Simulation summary

Q: What does PBEsol ΔSCF on r2SCAN+rVV10 geometries give for a surface Co atom (bonded to 7 Si, and to Zr of the adsorbate; 0.6 Å below the adsorbate-free surface's top heavy atom; one of 3 alike) beside intact adsorbed ZrCp(NMe2)3 on clean CoSi2(111) with the surface stacking sequence Si/Co/Si (0.91 nm⁻² coverage) (remark: its lab check passed, but had no case like this; partly dissociated, with a bond stretched by over 18%)?
A: The XPS chemical shift of Co 2p3/2 from the substrate component is -0.16 eV.

Q: What does PBEsol ΔSCF on r2SCAN+rVV10 geometries give for a surface Co atom (bonded to 9 Co, and to C and W of the adsorbate; level with the adsorbate-free surface's top heavy atom) beside the adsorbed product of the step W(CO)5* → W(CO)4* + CO* (earlier: W(CO)6 dissociates at its bond to CO) on adsorbate-free Co (0001) facet (1.19 nm⁻² coverage) (remark: its lab check passed, but had no case like this; the product may have lower forms; about the mean of a spin-split line)?
A: The XPS chemical shift of Co 2p3/2 from the substrate component is 0.02 eV.